Simulation summary

| crystal | system | theory | remark | energy difference between heaped or upright and flat-lying structures (former minus latter) [eV] |
|---|---|---|---|---|
| a 3-atom Rh cluster on bare hexagonal La2O3(0001) | unreacted with the surface | DFT (PBEsol) | the same calculation in r2SCAN+rVV10 missed its lab check | 0.89 |